{"compound": "polar orthorhombic (Pca21) HfO2 with Ba on 3.12% of the cation sites and compensating vacancies on 1.56% of the O sites", "system": "epitaxially strained to the (111) plane of the polar phase at -3% biaxial strain, in its own lowest-energy orientation, single Hf31BaO63 SQS", "method": "r²SCAN+rVV10", "mean qB(Ba) [e]": 1.51, "mean qB(Hf) [e]": 2.71, "mean qB(O) [e]": -1.36}
{"compound": "polar orthorhombic (Pca21) Hf0.5Zr0.5O2 with Ba on 3.12% of the cation sites and compensating vacancies on 1.56% of the O sites", "system": "(111) film, +1% biaxial strain, one Zr16Hf15BaO63 SQS", "method": "r²SCAN+rVV10", "mean qB(Ba) [e]": 1.53, "mean qB(Hf) [e]": 2.73, "mean qB(Zr) [e]": 2.68, "mean qB(O) [e]": -1.36}
{"compound": "Ba-doped m-ZrO2 (P21/c), 3.12 cat% Ba, with 1.56% compensating O vacancies", "system": "epitaxially strained to the (001) plane of the polar phase at -1% biaxial strain, in its own lowest-energy orientation, single Zr31BaO63 SQS", "method": "r²SCAN+rVV10", "mean qB(Ba) [e]": 1.53, "mean qB(Zr) [e]": 2.67, "mean qB(O) [e]": -1.34}